Compound; Symmetry; Method; Result
U2MgK2Se6; C2/m, monoclinic; HSE; computed E_gap 2.0 eV
LaRbF4; Pnma, orthorhombic; r²SCAN; "Rb 4p orbital occupancy per atom 6.0; centroid of the occupied Rb 4p PDOS (E_VBM = 0) -6.65 eV; La 5d orbital occupancy per atom 0.9; centroid of the occupied La 5d PDOS (E_VBM = 0) -1.86 eV; La 4f orbital occupancy per atom 0.2; centroid of the occupied La 4f PDOS (E_VBM = 0) -1.13 eV"
KRb3Cs2F6; C2/m, monoclinic; r2SCAN with spin–orbit coupling; r²SCAN energy gap with spin-orbit interaction 6.21 eV
Ga6PdMg2; C2/m, monoclinic; r²SCAN; electronic density of states at the Fermi level N(E_F) 0.30 per eV per atom
Sn4CaSe6; P1, triclinic; HSE; computed E_gap 0.9 eV
RuMn2N; R3m, rhombohedral; r²SCAN; "CIE 1976 lightness 81; redness (a*) 0.00; CIE 1976 b* coordinate 0.00; chroma C* 1"
CuNi2Ca; R3m, rhombohedral; r²SCAN; "reflectivity (450 nm) 55 %; reflectivity (550 nm) 55 %; reflectivity (633 nm) 55 %; reflectivity (650 nm) 55 %"
Ga2Au8Cu3; P2/m, monoclinic; r²SCAN; "Cu-3d N(E_F) per eV per Cu atom 0.097; Au-5d N(E_F) per eV per Au atom 0.13; Ga-4s N(E_F) per eV per Ga atom 0.11; Ga-4p N(E_F) per eV per Ga atom 0.49"
GaBaSb3; Cc, monoclinic; r2SCAN+rVV10; "⟨q_Bader⟩(Ba) 1.35 e; ⟨q_Bader⟩(Ga) 0.20 e; ⟨q_Bader⟩(Sb) -0.51 e"
CrNa2Br4; C2/m, monoclinic; r2SCAN+U+rVV10; computed E_gap 1.6 eV
V2Rh5Ir; Amm2; r²SCAN; "⟨q_Bader⟩(V) 1.30 e; ⟨q_Bader⟩(Rh) -0.39 e; ⟨q_Bader⟩(Ir) -0.68 e"
CoSc6Se5; C2/m; HSE; "magnitude of the largest Co magnetic moment within atomic spheres 1.18 μ_B; magnitude of the largest Sc magnetic moment within atomic spheres 0.15 μ_B"